Simulation summary

* perovskite-type PbTiO₃, (001) film at +3% biaxial strain, space group Amm2, pseudocubic axes a ≤ b, single domain at 0 K and fixed strain: DFT-LDA (remark: the same calculation in r2SCAN+rVV10 missed its lab check; functionals give different space groups; the cell is polar, so this may be a frozen ferroelectric's response) lowest principal static dielectric constant 26.1, principal static dielectric constant ε2 (ε1 ≤ ε2 ≤ ε3) 114, largest principal component of the total (electronic + ionic) static dielectric tensor 303
* anatase TiO2 with 1 Ca for Ti and 2 Ta for Ti in 8 formula units, lowest arrangement found, stress-free, space group P1, the ideal anatase cell's axes a ≤ b, single domain at 0 K and fixed strain: GGA-PBEsol (remark: the same calculation in r2SCAN+rVV10 missed its lab check; the cell is polar, so this may be a frozen ferroelectric's response) lowest principal static dielectric constant 21.1, principal static dielectric constant ε2 (ε1 ≤ ε2 ≤ ε3) 39.7, largest principal component of the total (electronic + ionic) static dielectric tensor 56.6
* rutile TiO₂ with 1 Ti replaced by Ba and 2 interstitial hydrogen in a supercell of 8 formula units, lowest-energy configuration found, relaxed at zero stress, space group Cm, ideal rutile axes a ≤ b, single domain, clamped, 0 K: r²SCAN+rVV10 with PBEsol's Born charges and ε∞ (remark: this method missed its lab check; the rutile cell is partly reconstructed; undoped rutile TiO2 comes out much too soft) lowest principal static dielectric constant 14.3, principal static dielectric constant ε2 (ε1 ≤ ε2 ≤ ε3) 32.6, largest principal component of the total (electronic + ionic) static dielectric tensor 55.8
* perovskite-type LaAlO₃, (110) thin film, 0% in-plane biaxial strain, C2/c, pseudocubic setting with a ≤ b, single domain, clamped cell, 0 K: DFT-LDA (remark: not checked against measurements; its symmetry isn't settled) lowest principal static dielectric constant 24.2, principal static dielectric constant ε2 (ε1 ≤ ε2 ≤ ε3) 24.4, largest principal component of the total (electronic + ionic) static dielectric tensor 27.7
* perovskite SrTiO3 with 4 Y for Sr and 4 Al for Ti in 8 formula units, one quasi-random cell, stress-free, space group P1, pseudocubic axes a ≤ b ≤ c, single domain at 0 K and fixed strain: r²SCAN+rVV10 with PBEsol's Born charges and ε∞ (remark: this method missed its lab check; the cell is polar, so this may be a frozen ferroelectric's response; omits the quantum motion that keeps real SrTiO3 non-polar) lowest principal static dielectric constant 40.9, principal static dielectric constant ε2 (ε1 ≤ ε2 ≤ ε3) 44.6, largest principal component of the total (electronic + ionic) static dielectric tensor 51.7
* anatase cell of 8 TiO₂ units with 1 Sr and 2 Ta occupying Ti positions, lowest-energy config. found, stress = 0, SG P1, ideal anatase axes, a ≤ b, single domain, const. strain, T = 0 K: r²SCAN+rVV10 with PBEsol's Born charges and ε∞ (remark: this method missed its lab check; the cell is polar, so this may be a frozen ferroelectric's response) lowest principal static dielectric constant 22.8, principal static dielectric constant ε2 (ε1 ≤ ε2 ≤ ε3) 32.6, largest principal component of the total (electronic + ionic) static dielectric tensor 59.1
* coherent, periodic multilayer of rock-salt-type SrO and BaO with layers parallel to (110), 2 and 2 cation planes in turn, stress-free, space group Pmmn, pseudocubic axes a ≤ b, single domain at 0 K and fixed strain: GGA-PBEsol (remark: not checked against measurements) lowest principal static dielectric constant 35.3, principal static dielectric constant ε2 (ε1 ≤ ε2 ≤ ε3) 41.8, largest principal component of the total (electronic + ionic) static dielectric tensor 52.7
* rutile TiO2 with 2 Ga for Ti and 1 O vacancy in 8 formula units, lowest arrangement found, (110) film at -2% biaxial strain, space group Cm, the ideal rutile cell's axes a ≤ b, single domain at 0 K and fixed strain: DFT-LDA (remark: the same calculation in r2SCAN+rVV10 missed its lab check; for one orientation of the dopants; the cell is polar, so this may be a frozen ferroelectric's response; undoped rutile TiO2 comes out much too soft) lowest principal static dielectric constant 33.9, principal static dielectric constant ε2 (ε1 ≤ ε2 ≤ ε3) 38.9, largest principal component of the total (electronic + ionic) static dielectric tensor 131
* r-TiO₂ (rutile phase), (101) film strained 25% of the way to the lattice of SnO2, space group P1, the ideal rutile cell's axes, single domain at 0 K and fixed strain: GGA-PBEsol (remark: the same calculation in r2SCAN+rVV10 missed its lab check; its symmetry isn't settled; undoped rutile TiO2 comes out much too soft) lowest principal static dielectric constant 177, principal static dielectric constant ε2 (ε1 ≤ ε2 ≤ ε3) 194, largest principal component of the total (electronic + ionic) static dielectric tensor 680
* (Al + F)-doped rutile TiO₂ (8-f.u. cell, 1 Ti replaced with Al, 1 O replaced with F), fully strained single-domain (101) epilayer on RuO₂, lowest-energy configuration sampled, SG P1, axes as in ideal rutile, at 0 K and constant strain: DFT-LDA (remark: the same calculation in r2SCAN+rVV10 missed its lab check; for one orientation of the dopants; undoped rutile TiO2 comes out much too soft) lowest principal static dielectric constant 62.5, principal static dielectric constant ε2 (ε1 ≤ ε2 ≤ ε3) 92.6, largest principal component of the total (electronic + ionic) static dielectric tensor 103
* titanium-deficient F-doped rutile TiO₂ (4 O-site F and 1 Ti vacancy in 16 f.u.), lowest in energy of the configurations sampled, zero-stress P1 structure, undistorted rutile axes a ≤ b, monodomain at 0 K with strain held fixed: DFT-LDA (remark: the same calculation in r2SCAN+rVV10 missed its lab check; the cell is polar, so this may be a frozen ferroelectric's response; undoped rutile TiO2 comes out much too soft) lowest principal static dielectric constant 112, principal static dielectric constant ε2 (ε1 ≤ ε2 ≤ ε3) 115, largest principal component of the total (electronic + ionic) static dielectric tensor 183
* anatase TiO₂:La,Li (2 La replacing Ti, 2 interstitial Li, 8-formula-unit cell), lowest-energy configuration in the search, zero-stress geometry, symmetry P1̄, a ≤ b along the parent anatase axes, single-domain crystal at constant strain, 0 K: DFT-LDA (remark: the same calculation in r2SCAN+rVV10 missed its lab check; the anatase cell is partly reconstructed) lowest principal static dielectric constant 25.6, principal static dielectric constant ε2 (ε1 ≤ ε2 ≤ ε3) 36.5, largest principal component of the total (electronic + ionic) static dielectric tensor 53.7
* oxygen-deficient Al-doped rutile TiO₂ (2 Ti-site Al and 1 O vacancy in 8 f.u.), most stable configuration found, pseudomorphic (110) film on IrO₂, Cm symmetry, parent rutile axes a ≤ b, monodomain, 0 K, fixed strain: GGA-PBEsol (remark: the same calculation in r2SCAN+rVV10 missed its lab check; the cell is polar, so this may be a frozen ferroelectric's response; undoped rutile TiO2 comes out much too soft) lowest principal static dielectric constant 26.7, principal static dielectric constant ε2 (ε1 ≤ ε2 ≤ ε3) 40.5, largest principal component of the total (electronic + ionic) static dielectric tensor 41.6
* oxygen-deficient Al-doped rutile TiO₂ (2 Ti-site Al and 1 O vacancy in 16 f.u.), lowest arrangement found, (110) film strained 50% of the way to the lattice of RuO2, space group Cm, the ideal rutile cell's axes a ≤ b, single domain at 0 K and fixed strain: DFT-LDA (remark: the same calculation in r2SCAN+rVV10 missed its lab check; the rutile cell can't hold a distortion that may lower it; for one orientation of the dopants; the cell is polar, so this may be a frozen ferroelectric's response; undoped rutile TiO2 comes out much too soft) lowest principal static dielectric constant 65.1, principal static dielectric constant ε2 (ε1 ≤ ε2 ≤ ε3) 86.0, largest principal component of the total (electronic + ionic) static dielectric tensor 154
* perovskite-type BaZrO₃, single-domain C2/m phase at 0 K, (111) thin film with 0% in-plane biaxial strain, axes apc ≤ bpc ≤ cpc, strain held fixed: r²SCAN+rVV10 with PBEsol's Born charges and ε∞ (remark: not checked against measurements; its symmetry isn't settled) lowest principal static dielectric constant 47.8, principal static dielectric constant ε2 (ε1 ≤ ε2 ≤ ε3) 49.1, largest principal component of the total (electronic + ionic) static dielectric tensor 49.2
* anatase TiO2 with 1 Y for Ti and 1 Sb for Ti in 8 formula units, lowest arrangement found, stress-free, space group P1, the ideal anatase cell's axes a ≤ b, single domain at 0 K and fixed strain: GGA-PBEsol (remark: the same calculation in r2SCAN+rVV10 missed its lab check; functionals disagree on whether it's polar; the cell is polar, so this may be a frozen ferroelectric's response) lowest principal static dielectric constant 20.3, principal static dielectric constant ε2 (ε1 ≤ ε2 ≤ ε3) 40.0, largest principal component of the total (electronic + ionic) static dielectric tensor 56.8
* anatase TiO2 with 1 Sr for Ti and 1 O vacancy in 8 formula units, lowest arrangement found, stress-free, space group P1, the ideal anatase cell's axes a ≤ b, single domain at 0 K and fixed strain: r²SCAN+rVV10 with PBEsol's Born charges and ε∞ (remark: this method missed its lab check; the anatase cell is probably only metastable; the anatase cell is partly reconstructed) lowest principal static dielectric constant 16.6, principal static dielectric constant ε2 (ε1 ≤ ε2 ≤ ε3) 21.3, largest principal component of the total (electronic + ionic) static dielectric tensor 30.7
* Hf-doped rutile TiO₂ (1 Hf replacing Ti in 8 formula units), pseudomorphic (101) film on RuO₂, single-domain P1̄ phase, ideal rutile frame, at 0 K and constant strain: DFT-LDA (remark: the same calculation in r2SCAN+rVV10 missed its lab check; a very soft mode makes the permittivity uncertain normal to the film; for one orientation of the dopants; undoped rutile TiO2 comes out much too soft) lowest principal static dielectric constant 99.4, principal static dielectric constant ε2 (ε1 ≤ ε2 ≤ ε3) 145, largest principal component of the total (electronic + ionic) static dielectric tensor 510
* Hf-doped rutile TiO₂ (1 Hf replacing Ti in 8 formula units), (110) film clamped to the lattice of IrO2, space group Imm2, the ideal rutile cell's axes a ≤ b, single domain at 0 K and fixed strain: GGA-PBEsol (remark: the same calculation in r2SCAN+rVV10 missed its lab check; functionals give different space groups; for one orientation of the dopants; the cell is polar, so this may be a frozen ferroelectric's response; undoped rutile TiO2 comes out much too soft) lowest principal static dielectric constant 78.5, principal static dielectric constant ε2 (ε1 ≤ ε2 ≤ ε3) 195, largest principal component of the total (electronic + ionic) static dielectric tensor 310
* anatase-based superlattice with TiO₂ and SiO₂ layers parallel to the (001) plane, 3 and 1 cation planes in turn, stress-free, space group C2, the ideal anatase cell's axes a ≤ b, single domain at 0 K and fixed strain: GGA-PBEsol (remark: the same calculation in r2SCAN+rVV10 missed its lab check) lowest principal static dielectric constant 14.6, principal static dielectric constant ε2 (ε1 ≤ ε2 ≤ ε3) 21.0, largest principal component of the total (electronic + ionic) static dielectric tensor 24.4
* perovskite (CaTiO₃)_8 containing 4 Ca-site La and 4 Ti-site Ga, single SQS realization, relaxed to zero stress then held at constant strain, P1 symmetry, a ≤ b ≤ c in the pseudocubic frame, monodomain state at 0 K: DFT-LDA (remark: the same calculation in r2SCAN+rVV10 missed its lab check; the perovskite cell's tilts and polarity may come from its cation order; r2SCAN+rVV10 overestimates undoped CaTiO3's permittivity) lowest principal static dielectric constant 38.5, principal static dielectric constant ε2 (ε1 ≤ ε2 ≤ ε3) 52.7, largest principal component of the total (electronic + ionic) static dielectric tensor 65.3
* perovskite SrTiO3 with 1 Zr for Ti in 4 formula units, (001) film at -1% biaxial strain, space group P1, pseudocubic axes a ≤ b, single domain at 0 K and fixed strain: DFT-LDA (remark: the same calculation in r2SCAN+rVV10 missed its lab check; for one orientation of the dopants; the cell is polar, so this may be a frozen ferroelectric's response; omits the quantum motion that keeps real SrTiO3 non-polar) lowest principal static dielectric constant 46.2, principal static dielectric constant ε2 (ε1 ≤ ε2 ≤ ε3) 259, largest principal component of the total (electronic + ionic) static dielectric tensor 281
* Ruddlesden-Popper Sr3Ti2O7 with 1 Zr for Ti in 2 formula units, stress-free, space group C2, the ideal Ruddlesden-Popper cell's axes a ≤ b, single domain at 0 K and fixed strain: r²SCAN+rVV10 with PBEsol's Born charges and ε∞ (remark: this method missed its lab check; functionals disagree over twofold along one direction; the cell is polar, so this may be a frozen ferroelectric's response) lowest principal static dielectric constant 27.1, principal static dielectric constant ε2 (ε1 ≤ ε2 ≤ ε3) 194, largest principal component of the total (electronic + ionic) static dielectric tensor 197
* perovskite-phase BaTiO₃ with Ca occupying 1 of the Ba sites in 8 formula units, stress-free, space group Cm, pseudocubic axes a ≤ b ≤ c, single domain at 0 K and fixed strain: GGA-PBEsol (remark: the same calculation in r2SCAN+rVV10 missed its lab check; functionals disagree over twofold along one direction; functionals give different space groups; the cell is polar, so this may be a frozen ferroelectric's response) lowest principal static dielectric constant 32.4, principal static dielectric constant ε2 (ε1 ≤ ε2 ≤ ε3) 108, largest principal component of the total (electronic + ionic) static dielectric tensor 141
* Zr-doped rutile TiO₂ (1 Zr replacing Ti in 8 formula units), commensurately strained (101) thin film on SnO₂, film space group P1, ideal rutile frame, monodomain, mechanically clamped (constant strain), 0 K: DFT-LDA (remark: the same calculation in r2SCAN+rVV10 missed its lab check; for one orientation of the dopants; the cell is polar, so this may be a frozen ferroelectric's response; undoped rutile TiO2 comes out much too soft) lowest principal static dielectric constant 73.2, principal static dielectric constant ε2 (ε1 ≤ ε2 ≤ ε3) 133, largest principal component of the total (electronic + ionic) static dielectric tensor 184
* oxygen-deficient Zn-doped rutile TiO₂ (1 Ti-site Zn and 1 O vacancy in 8 f.u.), lowest-energy configuration found, relaxed at zero stress, space group Cm, ideal rutile axes a ≤ b, single domain, clamped, 0 K: DFT-LDA (remark: the same calculation in r2SCAN+rVV10 missed its lab check; the cell is polar, so this may be a frozen ferroelectric's response; undoped rutile TiO2 comes out much too soft) lowest principal static dielectric constant 50.9, principal static dielectric constant ε2 (ε1 ≤ ε2 ≤ ε3) 60.3, largest principal component of the total (electronic + ionic) static dielectric tensor 80.7
* (La, Na) co-doped SrTiO₃ perovskite (1 La and 1 Na on Sr sites per 8 f.u.), stress-free C2 cell, most stable ordering found, pseudocubic frame with a ≤ b ≤ c, single-domain state at 0 K, strain held fixed: GGA-PBEsol (remark: the same calculation in r2SCAN+rVV10 missed its lab check; a very soft mode makes the permittivity uncertain along one axis; functionals disagree over twofold along one direction; functionals disagree on whether it's polar; the cell is polar, so this may be a frozen ferroelectric's response; omits the quantum motion that keeps real SrTiO3 non-polar) lowest principal static dielectric constant 225, principal static dielectric constant ε2 (ε1 ≤ ε2 ≤ ε3) 378, largest principal component of the total (electronic + ionic) static dielectric tensor 1100
* perovskite-type NaTaO₃, (001)-oriented film under -1% biaxial strain, Pnma phase, pseudocubic axes with a ≤ b, single domain, constant strain, T = 0 K: DFT-LDA (remark: the same calculation in r2SCAN+rVV10 missed its lab check; the soft mode is very sensitive to the pseudopotentials) lowest principal static dielectric constant 79.7, principal static dielectric constant ε2 (ε1 ≤ ε2 ≤ ε3) 87.5, largest principal component of the total (electronic + ionic) static dielectric tensor 171
* perovskite CaTiO3 with 2 interstitial H and 1 Ca vacancy in 8 formula units, lowest arrangement found, stress-free, space group P1, pseudocubic axes a ≤ b ≤ c, single domain at 0 K and fixed strain: r²SCAN+rVV10 with PBEsol's Born charges and ε∞ (remark: this method missed its lab check; the cell is polar, so this may be a frozen ferroelectric's response; r2SCAN+rVV10 overestimates undoped CaTiO3's permittivity) lowest principal static dielectric constant 37.7, principal static dielectric constant ε2 (ε1 ≤ ε2 ≤ ε3) 81.9, largest principal component of the total (electronic + ionic) static dielectric tensor 140
* perovskite-type LaScO₃, (110)-oriented film under -2% biaxial strain, Pnma phase, pseudocubic axes with a ≤ b, single domain, constant strain, T = 0 K: GGA-PBEsol (remark: not checked against measurements) lowest principal static dielectric constant 27.8, principal static dielectric constant ε2 (ε1 ≤ ε2 ≤ ε3) 28.6, largest principal component of the total (electronic + ionic) static dielectric tensor 30.6
* perovskite-phase SrTiO₃ with Ca occupying 4 of the Sr sites in 8 formula units, one quasi-random cell, (110) film at +2% biaxial strain, space group P1, pseudocubic axes a ≤ b, single domain at 0 K and fixed strain: GGA-PBEsol (remark: the same calculation in r2SCAN+rVV10 missed its lab check; the perovskite cell's tilts and polarity may come from its cation order; for one orientation of the dopants; the cell is polar, so this may be a frozen ferroelectric's response; omits the quantum motion that keeps real SrTiO3 non-polar) lowest principal static dielectric constant 37.2, principal static dielectric constant ε2 (ε1 ≤ ε2 ≤ ε3) 99.8, largest principal component of the total (electronic + ionic) static dielectric tensor 176
* perovskite-type BaCeO₃, space group Pnma, unstressed, pseudo-cubic axes ordered a ≤ b ≤ c, fixed-strain monodomain response at 0 K: r²SCAN+rVV10 with PBEsol's Born charges and ε∞ lowest principal static dielectric constant 25.4, principal static dielectric constant ε2 (ε1 ≤ ε2 ≤ ε3) 27.5, largest principal component of the total (electronic + ionic) static dielectric tensor 28.7